formula & system & theory & remark & harmonic frequency [cm^-1] \\
\hline
(101)-oriented alpha-cristobalite SiO2 with 4.9 Q3 Si-OH surface sites per nm² & band of the torsion of OH bonded to Si (mixed with the bend of OH bonded to Hf; one mode per cell) at the reacting site after the step O-Hf(C5H5)2Cl* + H2O → O-Hf(C5H5)2(OH)* + HCl (earlier: HfCp2Cl2 binds at O-H and loses Cl as HCl), A_cell = 1.6 nm² & r²SCAN+rVV10 & such values missed their lab check in r2SCAN+rVV10; the product may have lower forms & 749 \\